{"compound": "tetragonal ZrPt6Cu", "space_group": "P4/mmm", "method": "r2SCAN+rVV10", "average volume per atom [Å³/atom]": 15.3}
{"compound": "hexagonal UHg2", "space_group": "P6/mmm", "system": "(0001)-plane biaxial strain: +2.4%", "method": "PBEsol", "unit-cell parameter a [angstrom]": 5.183, "c [angstrom]": 2.909, "crystallographic density Dx [g/cm^3]": 15.69, "mean nearest-neighbour distance [angstrom]": 2.909, "minimum first-shell distance around U [angstrom]": 2.909, "longest U–neighbour distance in the first coordination sphere [angstrom]": 3.327, "measured": "unstrained UHg2 (AlB2 type, P6/mmm): a = 4.98, c = 3.22 Å; unstrained UHg2 (hexagonal, P6/mmm): density 15.29 g/cm³"}
{"compound": "tetragonal YScIn2N4", "space_group": "I-4m2", "system": "using the YScGa2N4 cell parameters", "method": "HSE06", "theoretical energy band gap [eV]": 2.55}
{"compound": "VSnS2Se2", "space_group": "C2/m", "method": "r2SCAN+rVV10", "average volume per atom [Å³/atom]": 22.1}
{"compound": "tetragonal FeRh2Al", "space_group": "P4/mmm", "system": "ferromagnetic alignment", "method": "r2SCAN", "net spin moment [μB/atom]": 1.13}
{"compound": "monoclinic Ba2Bi2O5", "space_group": "P21/c", "method": "MN15-L", "theoretical Eg (direct) [eV]": 2.365}
{"compound": "HfTiGe2O8", "space_group": "I-4", "method": "vdW-DF2", "photon energy at which the absorption coefficient reaches 10 μm⁻¹ [eV]": 2.562, "reflectance R at λ = 589 nm [%]": 21.31, "RI at 589 nm": 2.715, "k at 589 nm": 0.000, "RI at 193 nm": 1.883, "k at 193 nm": 1.076}
{"compound": "rhombohedral B7N5P2", "space_group": "R3m", "method": "PET-OMat-S (machine-learned potential)", "formation enthalpy [eV/atom]": -0.61}
{"compound": "monoclinic AgCd2AlSe4", "space_group": "Cm", "system": "ε_[100] = -1.5%, uniaxial", "method": "HSE06", "average volume per atom [Å³/atom]": 26.8}
{"compound": "MgNa2SnSe4", "space_group": "I-4", "method": "PET-OMat-S (machine-learned potential)", "remark": "doubtful: it relaxed to a cell whose proportions differ from the given one's by over 8%", "bulk modulus [GPa]": 24}
{"compound": "orthorhombic Zr3SnN", "space_group": "Cmcm", "system": "using the Ti3SnN cell parameters", "method": "HSE06", "theoretical energy band gap [eV]": 0.00}
{"compound": "tetragonal ordered Hf0.5Zr0.5IrCoPb", "space_group": "P-4m2", "method": "MACE-MPA-0 (machine-learned potential)", "remark": "without LO-TO splitting", "highest-frequency Γ mode without LO–TO splitting [cm⁻¹]": 183}